Computed values

crystal & space group & system & method & surface energy [J/m²] \\
\hline
Sr₂OsH₆ & Fm-3m, No. 225 & (3 3 1) surface plane, terminated by 2 H over SrH & r2SCAN & 0.7 \\
Ca₂Hf₃O₈ & C2/m, No. 12 & (1 0 0) surface plane, terminated by Ca over 4 O & r2SCAN & 0.8 \\
La2PdSb2 & P63mc & (10-10) surface, ending in La (out of La2Sb) over half a plane of Pd2Sb2, LaSb (out of La2Sb) and La2Sb & r2SCAN+rVV10 & 1.2 \\
ScGa₂ & Imma, No. 74 & (1 0 3) surface plane, terminated by Sc over 2 Ga & r2SCAN & 1.1 \\
Ba3GeO & Pnma & (100) surface, ending in 2 Ba over Ge & r2SCAN+rVV10 & 0.6 \\
spinel Tm₂MgSe₄ & - & (1 1 1) surface plane, terminated by half a plane of Tm over Mg & r2SCAN+rVV10 & 0.9 \\
SnGe₃Te₄ & Pmmm, No. 47 & (1 0 2) surface plane, terminated by SnGe₃Te₄ over SnGe₃Te₄ & r2SCAN+rVV10 & 0.3 \\
YIrGa & Pnma & (001) surface, ending in Y over Ir & r2SCAN & 1.6 \\